First-principles data

Sc6SnGeN [F-43m] by WC => theoretical VBM–CBM gap 0.00 eV